Q: What does HSE03 give for AgCuIn4 (Fmmm)?
A: The density of states N(E) averaged over approximately E<sub>F</sub> ± 0.4 eV is 0.320 states/eV per atom.

Q: What does PBEsol give for Zn at the Mg position in MgLaNi<sub>4</sub> (F-43m, No. 216) (1 in 4)?
A: The density of states N(E) averaged over approximately E<sub>F</sub> ± 0.4 eV is 0.853 states/eV per atom.

Task: estimate the r2SCAN+SOC result for Hf<sub>2</sub>Zr<sub>3</sub>C<sub>2</sub>N<sub>3</sub> (R3m, No. 160) (remark: doubtful).
Answer: density of states N(E) averaged over approximately E<sub>F</sub> ± 0.4 eV 0.211 states/eV per atom

Q: What does BEEF-vdW give for a neutral interstitial H atom in RhNi (I4<sub>1</sub>/amd, No. 141) (36-atom cell)?
A: The density of states N(E) averaged over approximately E<sub>F</sub> ± 0.4 eV is 1.626 states/eV per atom.